DFT results

formula, symmetry, case, method, remark, result
NaBrF2, P63/mmc, at 16 GPa, HLE16, -, mean electronic relative permittivity 2.329; long-wavelength refractive index (mean over directions) 1.526
S2 Sc6 Se2 Te5, No. 12, -, HSE06+D3(BJ), -, calculated smallest direct gap 1.377 eV
Mn1 S2 Sc2 Se2, No. 1, -, TASK, -, net moment 0.7 μB/atom
barium nickel tin oxide (BaNi₂Sn₂O₇), No. 139, -, rigid-ion Morse (force field), not the ground state, volume 12 Å³/atom
C2 Mo1 N2 Ti3, No. 99, -, PET-OMAD-S (machine-learned potential), without LO-TO splitting, top optical phonon 672 cm-1
tetragonal strontium carbide, No. 139, "+1% biaxial strain parallel to (100), zero out-of-plane strain", PBE0, -, calculated smallest direct gap 4.527 eV
LuYTa2O8, P2, on the lattice of LaYTa2O8, PBEsol, -, calculated band gap 4.1 eV
Cs2YbCl4, I4/mmm, -, PBEsol, doubtful; 4f levels left out, calculated band gap 5.2 eV
Be3Zn3S5Se, P3m1, -2% biaxial strain in the (0001) plane, PBEsol, without LO-TO splitting, top optical phonon 629 cm-1
potassium indium chloride (K₃In₂Cl₅), No. 139, -, LDA, doubtful: it includes the strain energy of another functional's geometry, energy of formation -1.6 eV/atom
potassium hafnium hydride (K₂HfH₆), No. 189, "+1.5% biaxial strain parallel to (0001), zero out-of-plane strain", r2SCAN, -, lowest optical phonon at the zone centre (negative if imaginary) 81.56 cm⁻¹; mean electronic relative permittivity 3.488; long-wavelength refractive index (mean over directions) 1.867; birefringence (extraordinary less ordinary index) 0.178
lanthanum molybdenum oxide (La₆MoO₁₂), No. 148, at a pressure of 4 GPa, r2SCAN, without LO-TO splitting, top optical phonon 741 cm-1